Computed values

Calculations on N at the coincidence interface of Rh(111) with β-Si3N4(0001) (one solute atom per 1.56 nm², matched at 25:3 surface cells, rotated by 30°, Si3N4 strained by 2% and 2%) with GGA-PBEsol (remark: the same calculation in r2SCAN missed its lab check; an idealized interface, with no sites tried inside the Si3N4) yield a Rice-Wang change in the work of separation per solute atom (negative if embrittling) (solute on the Rh fracture surface) of -1.17 eV.
With r²SCAN-D4//PBE0-D3(BJ), we obtain for gaseous CoCl an energy of the quintet relative to the triplet of 47.2 kJ/mol and an energy of the broken-symmetry singlet relative to the triplet of 90.9 kJ/mol.
Calculations on the reaction Ir(EtCp)* → Ir* + (EtCp)* on Ir(111) with harmonic transition-state theory on rev-vdW-DF2 (remark: this method missed its lab check on barriers; the saddle has no imaginary mode on a rigid slab; DFT didn't follow the whole path) yield a log10 of the forward rate constant in s⁻¹ (200 °C) of -6.4, a log10 of the forward rate constant in s⁻¹ (300 °C) of -3.4, a log10 of the forward rate constant in s⁻¹ (400 °C) of -1.2 and a log10 of the backward rate constant in s⁻¹ (300 °C, per site at unit coverages) of 3.7.
Calculations on a vacant O site near the interface of orthorhombic-phase Hf0.5Zr0.5O2(100) on amorphous SiO2 (5.0 Å into the amorphous SiO2 from interface 1, total charge 0, reaction: Si-Si + a free H atom → Si• + H-Si, or a bridge of H) with RPBE + transition-state theory with a kT/h prefactor (remark: one path at one site in one model; may include a change elsewhere in the stack; not checked against measurements) yield a log10 of the zero-point-corrected reverse rate per second (at 125 °C) of -3.7 and a log10 of the zero-point-corrected reverse rate per second (at 400 °C) of 3.3.
Calculations on S on O's site in wurtzite ZnO in P63mc (neutral, averaged over directions) with PBEsol (partly with r²SCAN force constants) + T-matrix and Boltzmann transport (remark: the same calculation in r2SCAN missed its lab check) yield a lattice thermal conductivity at 300 K (1e17 defects/cm³) of 46.4 W/(m K), a lattice thermal conductivity at 300 K (1e18 defects/cm³) of 46.2 W/(m K), a lattice thermal conductivity at 300 K (1e19 defects/cm³) of 45.1 W/(m K), a lattice thermal conductivity at 300 K (1e20 defects/cm³) of 37.8 W/(m K) and a lattice thermal conductivity at 300 K (1e21 defects/cm³) of 22.0 W/(m K).
With r²SCAN+rVV10, we obtain for NF3 on clean Si0.5Ge0.5(100)-p(2×2) with buckled dimers (coverage 0.82 per nm², reacted: split into NF (on Ge and Si), F (on Si) and F (on Ge), 2 F-N bonds opened) (remark: this method missed its lab check; one random arrangement of the alloy; other products may be lower) a reactive adsorption energy from the gas (negative if exothermic) of -7.80 eV.
Calculations on a Ga atom (bonded to 4 O; 3.75 Å from the defect) at an O vacancy (charge +2; the missing O was bonded to 3 In and 1 Ga; nearest metals In at 2.2 Å, Ga at 2.2 Å, In at 2.4 Å, In at 2.9 Å and Zn at 3.5 Å) in InGaZnO4 in the amorphous state with HSE06 on r²SCAN geometries (remark: such values missed their lab check; a learned potential made the glass) yield a quadrupole coupling C_Q of ⁷¹Ga of -12.2 MHz.
Calculations on an isolated Ru adatom on strained Cu(100) (in-plane ε_xx = ε_yy = −3%) with transition-state theory on PBEsol with r²SCAN+rVV10's prefactor (remark: not checked against measurements) yield a rate per path of hopping in the easiest direction (25 °C) of 0.032 s⁻¹, a rate per path of hopping in the easiest direction (100 °C) of 21 s⁻¹, a rate per path of hopping in the easiest direction (250 °C) of 36000 s⁻¹ and a rate per path of hopping in the easiest direction (400 °C) of 2.2e+06 s⁻¹.
With scalar-relativistic PBE0, we obtain for a neutral H atom interacting with a neutral Mo atom in vacuum (lowest electronic state found, relative to the separate atoms) (remark: not checked against measurements) an interaction energy (1.2 Å apart) of 0.974 eV, an interaction energy (1.3 Å apart) of -0.528 eV and an interaction energy (1.4 Å apart) of -1.459 eV.
With ωB97M-V/C-PCM//B3LYP-D4 with no outer waters, we obtain for the exchange reaction HF + [VOF4(H2O)]⁻ ⇌ H2O + [VF5(OH)]⁻ in aq. solution (remark: not checked against measurements, and ωB97M-V/SMD's mean absolute error on binding constants is 8.1 log units) a log10 of the equilibrium constant at 25 °C of -17.4.
With HSE06+rVV10 on r²SCAN+rVV10 geometries, we obtain for one Sb atom on free-standing monolayer 1H-WS2 with one S vacancy in the upper face (remark: the same calculation in r2SCAN+rVV10 missed its lab check) a binding energy (at its deepest site, against the free atom, positive if bound) of 3.42 eV, an energy relative to the free atom (at the transition state for passing through) of 4.50 eV, an energy relative to an adatom on the pristine sheet (at its deepest site) of -3.14 eV and an energy relative to an adatom on the pristine sheet (at the transition state for passing through) of 4.78 eV.
Calculations on SiCl3OC(CH3)(CHC(CH3)(O))(ads) → SiCl2OC(CH3)(CHC(CH3)(O))(ads) + Cl(ads) on NiSi2(111) (Si-terminated) with harmonic transition-state theory on rev-vdW-DF2 (remark: this method missed its lab check on barriers; a lower, chelated state may have been missed) yield a log10 of the forward rate constant in s⁻¹ (200 °C) of 3.1, a log10 of the forward rate constant in s⁻¹ (300 °C) of 4.8 and a log10 of the forward rate constant in s⁻¹ (400 °C) of 5.9.
With PW6B95-D3(BJ)//ωB97X-D3(BJ), we obtain for an intermediate along the Pt(CH3)2(CO)2 + SiH4 → Pt(SiH3)(CH3)(CO)2 + CH4 silylation pathway in the gas phase (singlet, whose only reacting bonds are the old Pt-C and the new Pt-Si) (remark: not checked against measurements) an enthalpy at 298 K relative to the separated reactants of 44.1 kJ/mol.
With HSE, we obtain for V_Si near the SiO2/Si(001) interface, model 3 (8.8 Å into the Si from interface 2, at a site bonded to 4 Si) (remark: one site in one model; the defect moves or rebonds away from this site; this method missed its lab check) an effective correlation energy U (charge 0) of 0.73 eV.
With r²SCAN+rVV10, we obtain for the reaction [C6H5N]H* + Hf(NMe2)4 → [C6H5N]Hf(NMe2)3* + HNMe2 (Hf(NMe2)4 = tetrakis(dimethylamido)hafnium) at a full inhibitor layer of aniline (bound by aniline + OH* → C6H6N* + H2O; 4.5 per nm²), less one molecule per cell, on amorphous Al2O3 with 7.2 OH per nm² (1.11 nm² cell) (remark: one patch of a glass that a learned potential made; the slab has a lower form) a reacting H-N distance at the transition state (shorter of two) of 1.04 Å, a reacting H-N distance at the transition state (longer of two) of 1.79 Å, a reacting Hf-N distance at the transition state (shorter of two) of 2.40 Å and a reacting Hf-N distance at the transition state (longer of two) of 3.12 Å.
Calculations on one H2 molecule in sp²-bonded amorphous BN (at one cell's bottleneck, in a ring of 9 B and 9 N atoms, centred 2.15 Å from the nearest atom of the undisturbed glass, closest contact H to N 1.96 Å) with r²SCAN+rVV10 (remark: not checked against measurements; the glass is a bond-switching model; for the intact gas, which may also react with the glass) yield a barrier to permeation (highest point of the easiest path through the glass, relative to the free gas) of 0.46 eV, a barrier to diffusion (highest point of the easiest path through the glass, relative to the lowest site) of 0.62 eV and a zero-point correction to the barrier to permeation of 0.12 eV.
Calculations on t-phase (P42/nmc) Hf0.5Zr0.5O2 with Gd and Si dopants on 12.5% and 6.25% of the cation sites and compensating vacancies on 3.12% of the O sublattice (stress-free, one quasi-random Hf13Zr13Gd4Si2O62 cell) with r²SCAN+rVV10 (remark: this method missed its lab check; a more distorted form of the stress-free polar phase is lower; the tetragonal cell is distorted, and is tetragonal only on average) yield an energy relative to the polar Pca21 phase of -60.8 meV per formula unit.
Calculations on the reaction Ru(dmbd)(CO)3* → Ru(dmbd)(CO)2* + CO* on Ru(10-11) (dmbd: 2,3-dimethylbutadiene) with RPBE//rev-vdW-DF2 (remark: it probably has a faster way to split; the top lies below the separated reactants or products) yield an activation barrier from the adsorbed reactant of -0.05 eV and an energy of the transition state relative to the gas-phase reactant of -1.53 eV.
With HSE06-D3(BJ)//r²SCAN+rVV10, we obtain for a neutral B atom on Ga's site in H-covered GaN(0001) (H on three top atoms in four, 1.05 nm² cell) (remark: r2SCAN+rVV10 missed its lab check) a segregation energy from the fifth atomic layer to the top atomic layer (a covered site) (negative if favourable) of -0.51 eV, a segregation energy from the fifth atomic layer to the top atomic layer (a threefold site) (negative if favourable) of -1.08 eV and a segregation energy from the fifth atomic layer to the third atomic layer (negative if favourable) of -0.22 eV.
With HSE06 on r²SCAN geometries, we obtain for a Zn atom (bonded to 4 O; 3.68 Å from the defect) at an O vacancy (charge +2; the missing O was bonded to 3 In and 1 Zn; nearest metals Zn at 1.7 Å, In at 2.6 Å, In at 2.7 Å, In at 2.8 Å and Zn at 3.2 Å) in a-In-Zn-O (cation ratio In:Zn = 1:3) (remark: such values missed their lab check; a learned potential made the glass; includes a lasting rearrangement of the glass) a quadrupole coupling C_Q of ⁶⁷Zn of 17.0 MHz.
With r²SCAN with HSE06 band edges, we obtain for the point defect Ru_Zr in monoclinic ZrO2 (remark: not converged with the cell's size; a charge may not be stable; less sure for a partly filled d or f shell; the carriers may be the host's own; the host's gap may be too narrow) a transition level above valence band (+4/+3) of 0.07 eV and a transition level below conduction band (+4/+3) of 5.13 eV.
With PBEsol on HSE06 geometries, we obtain for interstitial Si in 3C-SiC in F-43m (3C polytype, charge +1, spin 1/2, about Cs symmetry, nucleus: C with 4 Si at 1.89 to 1.91 Å, 2.68 Å from the atom with the most spin, mean of 2 alike) (remark: this charge is never the stable one; the state is in doubt) an isotropic ¹³C hyperfine coupling a of 18.5 MHz, an axial ¹³C hyperfine coupling b (A∥ = a + 2b) of 3.35 MHz and a net spin on the atom (in its Voronoi cell) of 0.041 electrons.
With GGA-PBEsol, we obtain for the band of the Si-H stretch of SiH bonded to three Si (one mode per cell) at the reacting site before the step SbH3(g) → SbH2* + H* (at two bonded surface atoms (bare Si and bare Si)) on H-terminated Si(110) (apart from the reaction site) (1.3 nm² cell) (remark: not checked against measurements; rough, from few k-points) an infrared intensity (per cell, summed over both in-plane directions) of 68 km/mol.
With r²SCAN+rVV10, we obtain for (La, Li) co-doped anatase TiO2 (1 La_Ti + 1 Li_i in 8 f.u.) (lowest arrangement found, stress-free, space group P1) (remark: not checked against measurements) a share of O in the valence band edge of 0.94, a share of Ti in the valence band edge of 0.06 and a share of Ti in the conduction band edge of 0.96.
Calculations on Mg_Si–F_i in alpha-quartz SiO2 (charge -2, spin 1/2, about C1 symmetry) with r²SCAN on HSE06 geometries yield a net spin on all the F atoms of 0.12 electrons, a net spin on all the Mg atoms of 0.00 electrons, a net spin on all the O atoms of 0.90 electrons and a net spin on all the Si atoms of -0.02 electrons.
Calculations on the gas-phase dissociative electron attachment e⁻ + MnMe2 → MnMe⁻ + CH3 with ωB97M-V//ωB97X-D3(BJ) (remark: not checked against measurements) yield a thermochemical threshold energy at 0 K of 1.84 eV.
Calculations on gaseous RuI3⁺ (quintet, cation of: ruthenium triiodide) with ωB97X-D3(BJ) (remark: a ground state's spin is unsure) yield a zero-point energy of 0.058 eV.
Calculations on the gas-phase reaction SnH3(NCO) → SnH2 + HNCO with r²SCAN-D4//PBE0-D3(BJ) (remark: not checked against measurements) yield a reaction enthalpy at 298 K of 126.4 kJ/mol.
With scalar-relativistic r²SCAN, we obtain for an isolated pair of neutral F and Ar atoms (lowest electronic state found, positive if the Ar end is positive) a dipole moment (1.4 Å apart) of 0.29 D, a dipole moment (1.5 Å apart) of 0.89 D, a dipole moment (1.6 Å apart) of 1.30 D, a dipole moment (1.8 Å apart) of 1.60 D, a dipole moment (2 Å apart) of 1.47 D and a dipole moment (2.2 Å apart) of 1.21 D.
Calculations on cyclo-CH(SiH3)CHCHCHCH_ads at the Co/Si-terminated CoSi2(110) surface with r²SCAN+rVV10//rev-vdW-DF2 (remark: the same calculation in rev-vdW-DF2 missed its lab check) yield an adsorption energy (negative if bound) of -1.70 eV and a formation energy (against SiH4(g), CH4(g) and H2(g)) of 5.06 eV.
With r²SCAN-D4//ωB97X-D3(BJ), we obtain for gaseous GeMe3(OtBu) (name: (tert-butoxy)trimethylgermane) (remark: not checked against measurements) a vertical ionization energy of 8.59 eV and an adiabatic ionization energy of 8.28 eV.
Calculations on interstitially incorporated Sr in amorphous Si3N4 (charge 0, mean over cells' lowest sites) with r²SCAN (remark: this method missed its lab check; a learned potential made the glass; the guest binds to a flaw of the glass in some cells) yield a distance from Sr to its nearest atom of 2.46 Å.